First-principles data

crystal; space group; system; method; remark; result
HfTi2Cr2N5; R3m; -; DFT (LDA); -; "N(E) within ~0.2 eV of E_F 0.434 states/eV per atom; near-E_F spin polarization 1.77 %; largest atomic spin magnetic moment 2.208 Bohr magnetons"
BaIrGa6; P4/mmm; -; SG4; -; N(E) within ~0.2 eV of E_F 0.365 states/eV per atom
In5 Y3; Cmmm, #65; -; DFT (LDA); -; N(E) within ~0.2 eV of E_F 0.535 states/eV per atom
Al3 Cu2 Ir1; P-3m1, #164; -; LDA+SOC; -; N(E) within ~0.2 eV of E_F 0.271 states/eV per atom
Ba1 Cu2 Ga2; P4/nmm, #129; -; DFT (LDA); -; N(E) within ~0.2 eV of E_F 0.634 states/eV per atom
Pt1 Se4 Ta1; C2/m, #12; -; DFT (LDA); -; N(E) within ~0.2 eV of E_F 0.530 states/eV per atom
Pb1 S5 Zn4; I4/mmm, #139; -; DFT-r2SCAN; -; N(E) within ~0.2 eV of E_F 0.089 states/eV per atom
Hf3 Mg1 N4; I4/mmm, #139; [001] axis strained uniaxially by +2.25%; mBEEF; -; "N(E) within ~0.2 eV of E_F 0.188 states/eV per atom; total energy per atom referenced to zero strain 7.522 meV per atom; axial stress under uniaxial loading (tensile positive) 9.551 GPa"
Cr1 Ge4 Ni1 Y2; Amm2, #38; -; DFT-PBEsol; not the ground state; "N(E) within ~0.2 eV of E_F 0.573 states/eV per atom; near-E_F spin polarization -27.10 %; modulus of rigidity (Hill average) 25.64 GPa; Young's modulus E in the Hill approximation 70.67 GPa; largest atomic spin magnetic moment 2.588 Bohr magnetons; ν_H 0.378"
As2 La4 Nb1 Te1; P2/m, #10; -; DFT-r2SCAN; -; "N(E) within ~0.2 eV of E_F 0.939 states/eV per atom; modulus of rigidity (Hill average) 25.78 GPa; Young's modulus E in the Hill approximation 67.16 GPa; ν_H 0.303; polycrystalline P-wave velocity 3.828 km/s; polycrystalline transverse sound velocity 2.036 km/s"
Ga2 In1 Ni6; C2/m, #12; -; r2SCAN+rVV10; -; N(E) within ~0.2 eV of E_F 0.799 states/eV per atom
Cu3 Lu1 P2; P-3m1, #164; -; DFT-r2SCAN; -; "N(E) within ~0.2 eV of E_F 0.064 states/eV per atom; modulus of rigidity (Hill average) 31.61 GPa; Young's modulus E in the Hill approximation 87.40 GPa; C11 237.8 GPa; C12 100.3 GPa; C13 78.08 GPa"
Nb3 Se6 W1; R3, #146; -; mBEEF; doubtful: the average over energy may be far from the value at the Fermi level itself, and can even change the other way; N(E) within ~0.2 eV of E_F 0.680 states/eV per atom
orthorhombic WP; -; +5.4% shear, axes [001] and [100]; vdW-DF-cx; -; N(E) within ~0.2 eV of E_F 0.408 states/eV per atom
LaMnP2; R-3m; on the lattice of LaTiP2; DFT-HSE06; -; "N(E) within ~0.2 eV of E_F 0.444 states/eV per atom; near-E_F spin polarization 73.27 %; largest atomic spin magnetic moment 4.084 Bohr magnetons"
Nb1 Pt1 Ta1 Te6; Cm, #8; -; vdW-DF-C09; -; N(E) within ~0.2 eV of E_F 0.259 states/eV per atom
1T-NbS2; P-3m1; -; DFT (LDA); -; "N(E) within ~0.2 eV of E_F 0.519 states/eV per atom; average electron speed at the Fermi level 5.076 10⁵ m/s; energy per atom referenced to the R3m structure 26.62 meV per atom"
Ag2 Nb5; I4/mmm, #139; under biaxial strain of +2.4% in the (110) plane; MGGAC; -; N(E) within ~0.2 eV of E_F 0.867 states/eV per atom
Au1 Ca2 Pt1; Amm2, #38; [100] axis strained uniaxially by -1.2%; DFT-PBEsol; -; "N(E) within ~0.2 eV of E_F 0.345 states/eV per atom; average electron speed at the Fermi level 6.802 10⁵ m/s; total energy per atom referenced to zero strain 0.579 meV per atom; axial stress under uniaxial loading (tensile positive) -0.602 GPa"
D1a WNi4; -; -; revTPSS; -; N(E) within ~0.2 eV of E_F 0.931 states/eV per atom
Co1 Nb1 Ta1 Ti1; F-43m, #216; -; rSCAN; -; N(E) within ~0.2 eV of E_F 1.021 states/eV per atom
Sr2Cu3O5; Cmmm; +1.6% uniaxial strain along [100], other dimensions held; DFT-r2SCAN; -; "N(E) within ~0.2 eV of E_F 0.318 states/eV per atom; total energy per atom referenced to zero strain 2.711 meV per atom; axial stress under uniaxial loading (tensile positive) 4.064 GPa"
Eu1 P1 Ru2 Si1; I4mm, #107; -; DFT-r2SCAN; -; "N(E) within ~0.2 eV of E_F 0.761 states/eV per atom; near-E_F spin polarization 52.71 %; largest atomic spin magnetic moment 6.384 Bohr magnetons"
AuGa4Sb; R-3m; on the lattice of AuSn4Sb; optB88-vdW; -; N(E) within ~0.2 eV of E_F 0.481 states/eV per atom
Al2 W3; R-3m, #166; -; DFT-HSE06; -; N(E) within ~0.2 eV of E_F 0.273 states/eV per atom
Co2 Hf2 In1 Ir2 Zn1; P-4m2, #115; -; DFT-r2SCAN; -; "N(E) within ~0.2 eV of E_F 0.297 states/eV per atom; near-E_F spin polarization 35.04 %; largest atomic spin magnetic moment 1.410 Bohr magnetons"
Sc1 Si2; I41/amd, #141; -; DFT (LDA); -; N(E) within ~0.2 eV of E_F 0.415 states/eV per atom
body-centered cubic Al; -; at 5 GPa; OFR2; -; "N(E) within ~0.2 eV of E_F 0.394 states/eV per atom; average electron speed at the Fermi level 15.84 10⁵ m/s"
Au1 Hf2 Ni2; P4/mbm, #127; -; OFR2; -; N(E) within ~0.2 eV of E_F 0.541 states/eV per atom
Y4Ir3Au; P4/mmm; -; rSCAN; doubtful; N(E) within ~0.2 eV of E_F 0.399 states/eV per atom
Y2Hf2Co3; R-3m; -; DFT-r2SCAN; -; N(E) within ~0.2 eV of E_F 0.550 states/eV per atom
ScV2; P6/mmm; +1% biaxial strain in the (0001) plane; DFT-r2SCAN; -; "N(E) within ~0.2 eV of E_F 0.804 states/eV per atom; average electron speed at the Fermi level 3.217 10⁵ m/s; total energy per atom referenced to zero strain 2.590 meV per atom; average of the two in-plane principal stresses (tension taken as positive) 2.481 GPa"